We ran LAK on r2SCAN geometries on a Ga atom (with a share of the trapped electrons; neighbours O at 1.85, 1.90 and 1.93 Å; nearest metal Ga at 2.47 Å; 1.4 Å from the defect) at an O vacancy (charge 0; the missing O was bonded to 2 Ga and 1 Zn; nearest metals Ga at 1.4 Å, Ga at 1.4 Å, Zn at 2.1 Å, In at 3.1 Å and Zn at 3.2 Å) in In-Ga-Zn oxide (amorphous, 1:1:2 metal atomic ratio) (remark: such values missed their lab check; a learned potential made the glass) and found that its quadrupole coupling C_Q of ⁷¹Ga is -20.4 MHz and its field-gradient asymmetry η is 0.29.

We ran HSE06 on r2SCAN geometries on an H atom (of a hydroxyl; nearest O at 0.993 and 1.64 Å; its O has Zn at 2.02 Å (which has 4 O), In at 2.23 Å (6 O), In at 2.50 Å (6 O)) at interstitial H (charge +1; as a hydroxyl; nearest metals Zn at 2.1 Å, Zn at 2.4 Å, In at 2.6 Å, In at 2.7 Å and Zn at 2.7 Å) in amorphous In-Zn oxide (In:Zn = 1:3) (remark: such values missed their lab check, which had only other elements; a learned potential made the glass; includes a lasting rearrangement of the glass) and found that its quadrupole coupling C_Q of ²H is 0.202 MHz and its field-gradient asymmetry η is 0.04.

When Zr replacing Ga in wurtzite GaN (charge +1, atom: Ga with 4 N at 1.93 to 1.97 Å, 3.3 Å from the defect) is calculated with PBEsol ΔSCF on r2SCAN geometries (remark: such values missed their lab check, which had only other elements), the core-level Ga 2p binding-energy shift (relative to the perfect crystal) is 0.44 eV.

When HF2⁻ attack on Ge(SiH3)F2–H (molecular model of SiGe) in water with rupture of the Ge–H bond (3 further explicit waters, etchant at 1 mol/L, associative path) is calculated with r2SCAN-D4/SMD//B3LYP-D4 (remark: this method missed its lab check; no saddle was found, so a constrained structure stands in for it), the Gibbs energy of the first transition state relative to the separated reactants (Ge-F forms, 25 °C) is 12.6 kJ/mol.

When the reaction Cu(Cp)* + O* → Cu* + cyclo[CH(O)CHCHCHCH]* on Cu(111) is calculated with rev-vdW-DF2 (remark: this method missed its lab check; the saddle is only one stage's, and another may be higher; DFT didn't follow the whole path), the activation barrier from the separately adsorbed reactants is 0.98 eV.

We ran binary-encounter-Bethe (BEB) theory on Hartree-Fock orbitals with an ωB97M-V threshold on gaseous RuH4 (name: ruthenium tetrahydride) (remark: not checked against measurements; Hartree-Fock's electronic state may differ from DFT's) and found that its total electron-impact ionization cross section at 70 eV is 8.57 Å², its total electron-impact ionization cross section at 100 eV is 8.24 Å², its total electron-impact ionization cross section at 200 eV is 6.53 Å², its total electron-impact ionization cross section at 500 eV is 3.85 Å² and its total electron-impact ionization cross section at 1000 eV is 2.34 Å².

When gaseous NiO (name: nickel monoxide) is calculated with CCSD(T)//ωB97X-D3(BJ) (remark: not checked against measurements), the vertical ionization energy is 9.19 eV and the vertical electron affinity is 1.41 eV.

When an In atom (bonded to 5 O; 3.93 Å from the defect) at an O vacancy (charge +2; the missing O was bonded to 2 In and 1 Zn; nearest metals Zn at 2.0 Å, In at 2.5 Å, In at 2.6 Å, Zn at 2.8 Å and Zn at 3.0 Å) in amorphous InGaZnO4 generated with a cooling rate of 270 K/ps is calculated with HSE06 on r2SCAN geometries (remark: such values missed their lab check, which had only other elements; a learned potential made the glass; includes a lasting rearrangement of the glass), the quadrupole coupling C_Q of ¹¹⁵In is -218 MHz.

We ran HSE06-D3(BJ)//r2SCAN+rVV10 on dichlorobis(cyclopentadienyl)hafnium adsorbed on a full inhibitor layer of bis(dimethylamino)dimethylsilane (bound by SiMe2(NMe2)2 + H* → SiC4H12N* + C2H7N; 2.1 per nm²), less one molecule per cell, on a-SiO2 (4.1 OH/nm²) (1.45 nm² cell) (remark: not checked against measurements; one patch of a glass that a learned potential made; the reference layer relaxed to a lower form; the slab has a lower form) and found that its molecular adsorption energy (negative if bound) is -0.99 eV.

We ran PBE0-D3(BJ)//ωB97X-D3(BJ) on gaseous Si(O)HBr (name: bromohydridooxosilicon) and found that its vertical ionization energy is 10.82 eV.

We ran r2SCAN-D4//ωB97X-D3(BJ) on dissociative ionization of gaseous SiCl3(OCH2CF3) to SiCl3⁺ + OCH2CF3 + 2e⁻ by electron impact (remark: not checked against measurements) and found that its thermochemical threshold energy at 0 K is 12.64 eV.

We ran HSE06 on La replacing Zr in monoclinic ZrO2 (charge 0, spin 1/2, about C1 symmetry, nucleus: Zr with 7 O at 2.04 to 2.26 Å, 3.18 Å from the atom with the most spin) (remark: a lower, rearranged state exists; the isotropic part is numerically unsure by about 3 MHz; the isotropic part lacks core polarization) and found that its principal ⁹¹Zr hyperfine value (smallest in size) is 4.20 MHz, its principal ⁹¹Zr hyperfine value (middle in size) is 4.30 MHz and its principal ⁹¹Zr hyperfine value (largest in size) is 4.73 MHz.

We ran rev-vdW-DF2 on the (110) facet of NiAl, Al/Ni-terminated, with adsorbed CO (0.94 nm² cell) (remark: a forced packing, past saturation) and found that its work function (14.9 per nm²) is 5.97 eV, its mean Bader charge per adsorbate (14.9 per nm²) is -0.40 e, its work function (17.0 per nm²) is 5.68 eV and its mean Bader charge per adsorbate (17.0 per nm²) is -0.34 e.

We ran transition-state theory on HSE06-D3(BJ)//r2SCAN+rVV10 on the reaction Ru(C6H6)(chd) → Ru(C6H6)* + chd (Ru(C6H6)(chd) = (benzene)(1,3-cyclohexadiene)ruthenium) on amorphous WO3 slab with a surface OH density of 4.1 per nm², modeling the native oxide on tungsten (1.46 nm² cell, gas at 10 Pa) (remark: r2SCAN+rVV10 missed its lab check on sticking probabilities; a lower path may exist; from a constrained structure, not a true saddle; its electronic state is in doubt; may be too low, as electrons probably enter the slab's coarsely sampled conduction band; one patch of a glass that a learned potential made; with estimated vibrations) and found that its Arrhenius activation energy of the reaction from the adsorbed state (250 °C) is 1.50 eV, its log10 of the rate constant of the reaction from the adsorbed state in s⁻¹ (250 °C) is -1.7 and its log10 of the reaction probability per collision (250 °C) is -12.2.

When an O atom (bonded to 3 In and 1 Ga at 1.94 to 2.42 Å) in amorphous InGaO_x (In/Ga = 2/1) (defect-free, quenched sample 2) is calculated with HSE06 on r2SCAN geometries (remark: such values missed their lab check; a learned potential made the glass), the quadrupole coupling C_Q of ¹⁷O is -1.35 MHz.

When RhCl(PF3)2/RhAl(110) with mixed Al/Rh termination is calculated with r2SCAN+rVV10//rev-vdW-DF2 (remark: the same calculation in rev-vdW-DF2 missed its lab check on binding energies; some starts fell apart, so it may be short-lived), the harmonic free energy of adsorption at 10 Pa (200 °C) is -1.96 eV, the harmonic free energy of adsorption at 10 Pa (300 °C) is -1.69 eV and the harmonic free energy of adsorption at 10 Pa (400 °C) is -1.41 eV.